Compound, Space group, System, Functional, Remark, Result
C1 Hf1, #225, "Ru-for-Hf substitution (Ru_{Hf}), rich limits from the elemental reference phases or the onset of spontaneous vacancy formation, neglecting secondary compound phases", optB86b-vdW on r²SCAN geometries, not checked against measurements, "solution energy of Ru under Hf-rich conditions, relative to bulk Ru 3.49 eV; solution energy of Ru under C-rich conditions, relative to bulk Ru 2.07 eV"
gaseous SiH2F, -, name: fluorosilyl radical, G0W0@ωB97X-D3(BJ)//ωB97X-D3(BJ), not checked against measurements, "E_B of occupied level 7 (numbered from the HOMO, degenerate levels grouped) 18.9 eV; E_B of occupied level 8 (numbered from the HOMO, degenerate levels grouped) 19.3 eV; E_B of occupied level 9 (numbered from the HOMO, degenerate levels grouped) 37.2 eV"
Si, Fd-3m, "interstitial Ar at the perfect screw dislocation, Burgers vector 1/2⟨110⟩, line along ⟨110⟩, core structure: glide set, reconstructed with a double period, one defect per 15.4 Å of line", DFT (r2SCAN), not checked against measurements, "+1/0 charge-state transition energy in the bulk crystal, away from the dislocation, referenced to the bulk valence band edge 0.21 eV; 0/-1 charge-state transition energy in the bulk crystal, away from the dislocation, referenced to the bulk valence band edge 0.75 eV"
amorphous SiO2 with one OH group per six Si atoms (Si36O75H6 model), -, "reaction Si-OH + H2S → Si-SH + H2O of one molecule with one Si-OH bond, single site chosen for low TS energy, bond length: 1.61 Å, attacked Si coordination: 4 O, leaving O coordination: 1 H + 1 Si, bond angle at that O: 125°", r²SCAN+rVV10, the glass is a bond-switching model, "calculated E_g(Γ) before the molecule arrives 6.21 eV; calculated cell bandgap at the Γ point with the molecule adjacent, prior to reaction 4.87 eV; calculated Γ-point electronic gap of the cell in the reaction's final state 4.80 eV"
the reaction Si3H8* → SiH3SiHSiH3* + H* on Si-terminated IrSi(011) (axes b < a < c) precovered with 8.9 Cl per nm², -, 1.57 nm² cell, optB88-vdW//rev-vdW-DF2, "the same calculation in rev-vdW-DF2 missed its lab check on clean surfaces' barriers; the layer rearranges into a higher form than its reference, and a lower one may exist", "reverse barrier height, E_b,rev, from products at infinite separation on the surface 1.19 eV"
reaction SiN(CH3)2* + H* → HN(CH3)2* + Si* on Ni/Si-terminated NiSi(010) (axes b < a < c), -, -, harmonic transition-state theory on r²SCAN+rVV10//rev-vdW-DF2, "the same calculation in rev-vdW-DF2 missed its lab check on barriers; the saddle is only one stage's, and another may be higher; DFT didn't follow the whole path", "log10 of the forward rate coefficient in s⁻¹ per surface site at 200 °C, for unit coverages of the reactants -6.1; log10 of the forward rate coefficient in s⁻¹ per surface site at 300 °C, for unit coverages of the reactants -2.7; log10 of the forward rate coefficient in s⁻¹ per surface site at 400 °C, for unit coverages of the reactants -0.2; log10 of the reverse rate coefficient in s⁻¹ per surface site at 300 °C, for unit coverages of the reacting species 0.8"
zinc-blende GaAs, #216, "vacancy-N pair (V_{As}–N_{As}), net spin moment: 0 μB for charge +3, 1 μB for charge +2", HISS, one charge is never the lowest (negative U); this method missed its lab check, charge-state transition level (3+/2+) referenced to the VBM 0.47 eV; charge-state transition level (3+/2+) under the CBM 1.25 eV
otherwise clean Ge(001)-2×1, -, "reaction Cl* + H* → HCl(g) (recombinative desorption) at facing atoms of two dimer rows (Ge-Cl and Sn-H), 2.56 nm² cell", transition-state theory on rev-vdW-DF2//r²SCAN+rVV10, r2SCAN+rVV10 missed its lab check on barriers; the products lie above the transition state, "log10 of the rate coefficient for crossing the barrier, in s⁻¹, at 300 °C 6.2; log10 of the rate coefficient for crossing the barrier, in s⁻¹, at 400 °C 7.2; log10 of the rate coefficient for crossing the barrier, in s⁻¹, at 500 °C 8.0"
wurtzite GaN, #186, "Sn-Cd pair (Sn_{Ga}–Cd_{Ga}), lowest-energy structure taken separately for each charge", hybrid DFT (HSE06), not checked against measurements, "relaxation volume in charge state 0 14.7 Å³; biaxial strain coefficient of the formation energy, (001) plane, tensile strain positive, charge state q = 0 -287 meV/%; minimum ∂E_form/∂ε over orientations, uniaxial tension along [100] with lateral relaxation, charge state 0 -100 meV/%; strain derivative of the defect formation energy for uniaxial stress along [100] (tensile strain positive), charge state 0, maximum over defect orientations -96 meV/%"
perovskite SrZrO3 with 1 substitutional Al_Zr and 1 interstitial H in 8 formula units, -, "lowest-energy configuration found, zero stress, space group P1, pseudocubic axes with a ≤ b ≤ c", PBEsol on r²SCAN+rVV10 geometries, not checked against measurements, mean Born effective charge Z*_aa of Sr 2.48 e; site-averaged b-axis Born effective charge of strontium 2.54 e; site-averaged BEC of Sr along c 2.55 e; mean Born effective charge Z*_aa of Zr 5.89 e; site-averaged b-axis Born effective charge of zirconium 5.45 e; site-averaged BEC of Zr along c 5.84 e
β-Si3N4, P63/m, "Si on N's site next to Si on N's site, charge -2, on the N site with 3 Si at 1.73 to 1.74 Å, atom: N with 3 Si at 1.71 to 1.77 Å, 2.9 Å from the defect", HSE06 ΔSCF on r²SCAN geometries, such values missed their lab check, N 1s BE shift referenced to the same crystallographic site in the pristine host -1.86 eV; N 1s binding energy minus its site-averaged value in the defect-free lattice -1.76 eV
2H-AlN, -, "vacancy-Ge pair (V_{N}–Ge_{Al}), charge +1, spin 1/2, about Cs symmetry, nucleus: Ge with 3 N at 1.93 Å, part of the defect and with the most spin", DD-PBE0 on HSE06 geometries, the isotropic part lacks core polarization, ⁷³Ge Fermi contact hyperfine interaction -413 MHz; b(⁷³Ge) (hyperfine tensor with A∥ = a + 2b) -9.58 MHz
zinc-blende SiGe, #216, "Cd-for-Si substitution (Cd_{Si}), an ordered alloy, charge -1, spin 1/2, about Cs symmetry, nucleus: Cd with 4 Ge at 2.51 to 2.63 Å, part of the defect, 2.63 Å from the atom with the most spin", hybrid DFT (HSE06), sensitive to the k-mesh, Voronoi spin population of the atom 0.106 electrons; atomic s spin population ρ_s (PAW sphere) -0.003 electrons; l = 1 component of the spin population in the atom's PAW sphere 0.056 electrons; d-projected spin magnetization within the atom's PAW sphere 0.013 electrons; f-projected spin magnetization within the atom's PAW sphere 0.001 electrons
interstitially dissolved F in the subsurface region of CoSi2(110) terminated by Co and Si, -, "F coverage of 1.2 atoms/nm², most favorable site 2.15 to 4.3 Å beneath the surface", RPBE on rescaled rev-vdW-DF2 geometries, the same calculation in rev-vdW-DF2 missed its lab check on pure metals, "ΔE_abs = E(host + F) + ½ E(H2, gas) − E(host) − E(HF, gas) 2.78 eV; energy referenced to fluorine adsorbed on the surface 3.78 eV"
Zn(C2H5)2 on W(110), -, -, RPBE//rev-vdW-DF2, "the same calculation in rev-vdW-DF2 missed its lab check; some starts fell apart, so it may be short-lived", "binding energy to the surface (negative if bound) -0.56 eV; E_form (ref. Zn(s), CH4(g), H2(g)) 3.21 eV"
Re_1 on Ag(111), -, -, transition-state theory on RPBE with r²SCAN+rVV10's prefactor, "the same calculation in r2SCAN+rVV10 missed its lab check on barriers; only a scale, as the barrier is under 3 kT", hopping rate per path in the easiest direction at 25 °C 1.7e+11 s⁻¹; hopping rate per path in the easiest direction at 100 °C 2.5e+11 s⁻¹; hopping rate per path in the easiest direction at 250 °C 3.8e+11 s⁻¹; hopping rate per path in the easiest direction at 400 °C 4.8e+11 s⁻¹
gaseous SiHMe2, -, name: hydridodimethylsilicon, binary-encounter-Bethe (BEB) theory on G0W0 levels//ωB97X-D3(BJ), not checked against measurements, total electron ionization cross section at 8 eV 0.0104 Å²; total electron ionization cross section at 10 eV 0.355 Å²; total electron ionization cross section at 12 eV 0.755 Å²; total electron ionization cross section at 15 eV 1.90 Å²; total electron ionization cross section at 20 eV 4.54 Å²; total electron ionization cross section at 30 eV 8.00 Å²
[WOCl2(OH)3]2- in aqueous media, -, "six-coordinate octahedral, total spin 1/2", B3LYP-D4/C-PCM with no outer waters, -, bond length r(O-H) at the H bearing the most positive charge 0.970 angstrom; E_ZPE 114.0 kJ mol⁻¹; W coordination number 6
(101)-oriented alpha-cristobalite SiO2 with 4.9 Q3 Si-OH surface sites per nm², -, "band of the C-C stretch of CH3 bonded to C (one mode per cell) at the reacting site after the step O-MoCl4* + BEt3 → O-MoEtCl3* + BEt2Cl (earlier: MoCl5 binds at O-H and loses Cl as HCl), slab model with a cell area of 1.6 nm²", rev-vdW-DF2, not checked against measurements; the product may have lower forms, absolute IR intensity A per cell (E-field perpendicular to the surface) 16 km/mol
zinc-blende InSb, F-43m, Re on In's site, hybrid DFT (HSE06), "an unsure finite-size correction; spin-orbit coupling matters here, and is left out; less sure for a partly filled d or f shell; a charge may not be stable; this method missed its lab check", charge-state transition level (+/0) referenced to the VBM 0.03 eV; donor ionization energy (+/0) 0.33 eV
"fluorinated monoclinic HfO2(-111), with 18.3 F per nm²", -, "surface Hf atom (bonded to 4 F and 4 O; 2.2 Å below the adsorbate-free surface's top heavy atom) beside intact adsorbed XeF2, coverage 0.76 per nm²", HSE06 ΔSCF on r²SCAN+rVV10 geometries, "its lab check passed, but had no case like this; the surface is metastable, as it has a lower form; its calibration, in a metal, may not carry over; a bond of the surface opens; less sure for a transition metal in a compound", binding energy E_b of the hafnium 4f7/2 level with respect to the vacuum level of the surface without adsorbates (calibrated to one measured line) 24.90 eV
amorphous In-Ga-O with In:Ga = 2:1, -, "O atom (neighbours Ga at 1.91 Å (which has 6 O), Ga at 1.93 Å (5 O), In at 2.16 Å (5 O)), defect-free, melt-quenched sample 2, broadened by 1 eV, energy scale aligned to the experimental peak of ZnO", r²SCAN with a full core hole, such values missed their lab check; a learned potential made the glass, oxygen K-edge XAS onset (0.25 Mb cross-section threshold) 531.99 eV; intensity-weighted mean energy of the O K-edge absorption (528–548 eV) 538.96 eV; energy of the 1st of 2 peaks in the oxygen K-edge X-ray absorption spectrum 534.0 eV; photon energy of O K-edge absorption peak 2 of 2 539.4 eV
Ga1 In1 O4 Zn1, #10, "vacancy-Sn pair (V_{Zn}–Sn_{Ga}), ordered cation arrangement, net magnetization 1 μB (q = +2), 0 μB (q = +1)", DFT (r2SCAN), one charge is never the lowest (negative U); from an extrapolated curve; such values missed their lab check, "relaxation energy in charge state +2, from the equilibrium geometry of charge state +1 0.93 eV; S_HR in charge state +2, from the geometry of charge state +1 30"
Al1 Sb1, #216, "Cu_Al at the Sb core of the 30° Shockley partial dislocation, Burgers vector 1/6⟨112⟩, line along ⟨110⟩, glide plane (111), core structure: glide set, with its core atoms paired along the line, one defect per 17.5 Å of line", HSE06 on r²SCAN geometries, the same calculation in r2SCAN missed its lab check in Si, "dislocation binding energy of the defect with charge 0, positive if attractive 0.90 eV"